Simulation summary

crystal & space group & functional & remark & energy of mixing from LiAlO2 and LiGaO2 in the R-3m structure [meV/atom] \\
\hline
Li3Al2GaO6 & C2/m & HSE06 hybrid DFT & doubtful: it includes the strain energy of another functional's geometry & 7.460 \\